Experimentally, V2O3 (R-3c) has a work function of 4.9 eV (photoemission spectroscopy). Within r2SCAN+D3(BJ), the (10-11) facet of karelianite (divanadium trioxide) (4.0 Å slab) is found to have a work function of 4.14 eV. Within DFT-r2SCAN, K5SrNa2Ag4As4 (P1, #1) (near pair) (remark: doubtful: the reference from which the result counts may be unsound) is found to have an interaction energy of the pair (negative for attraction) of -0.138 eV. In4AsSb3 (P-1, #2) was studied in DFT-r2SCAN, where its lattice constant a equals 4.197 Å, its lattice constant b equals 7.334 Å and its lattice constant c equals 7.405 Å. Within DFT-r2SCAN, a neutral lithium antisite on the yttrium site in Li2YScSe4 (lithium yttrium scandium selenide) (P2/m, #10) (32-site supercell, all Δμ = 0 relative to the elemental phases) is found to have a formation energy of 5.26 eV. The (0001) facet of intermetallic AuAl (P6_3/mcm, #193) (4.8 Å slab) was studied in DFT-HSE06 (remark: doubtful), where its work function equals 4.53 eV. A neutral nitrogen vacancy (site 1 of 3) in HfNb5C3N3 (P3m1, #156) (48-site supercell, all Δμ = 0 relative to the elemental phases) was studied in DFT-r2SCAN, where its formation energy equals 3.14 eV. Within DFT-PBEsol, the (110) facet of intermetallic TiMo2Al (F-43m, #216) (11.0 Å slab) is found to have a work function of 4.57 eV. Within r2SCAN+SOC, intermetallic LaAu4 (I4/mmm, #139) is found to have a formation energy of -0.63 eV per atom. The (10-10) facet of Hf6Sn2Ge (hafnium tin germanide) (P-62m, #189) (13.1 Å slab) was studied in PET-OMAD-S (machine-learned potential), where its surface energy equals 1.71 J/m². An arsenic atom occupying a ruthenium lattice site in Ca2Ru2O7 (calcium ruthenium oxide) (I4_1/amd, #141) (1/8 substitution) was studied in MACE-MPA-0 (machine-learned potential), where its substitution energy equals -1.07 eV. Cs2MgSi (Cmcm) was studied in DFT-PBEsol, where its formation energy equals 0.04 eV per atom. A (110) film of ScPt (about 14 Å thick) was studied in DFT-r2SCAN, where its work function equals 3.62 eV. Li substituting for Cu in Mg4CuO5 (I4/mmm) (1 in 5) was studied in DFT-PBEsol, where its density of states within about 0.4 eV of the Fermi level equals 0.159 states/eV per atom, its spin polarisation near the Fermi level equals -10.49 %, its net spin moment of the cell equals 3.352 μB and its largest spin moment on one atom equals 0.481 μB. WMo3S4Se4 (P-6m2, #187) was studied in r2SCAN+D3(BJ), where its lattice constant a equals 3.237 Å and its lattice constant c equals 25.39 Å. Within optB86b-vdW, the (110) facet of SrRh2SiGe (P4/nmm, #129) (6.3 Å slab) (remark: doubtful: it includes the strain energy of another functional's geometry) is found to have a surface energy of 1.31 J/m². Within DFT-PBEsol, the (110) facet of intermetallic V3W2Al (P4/mmm, #123) (8.8 Å slab) is found to have a surface energy of 2.77 J/m².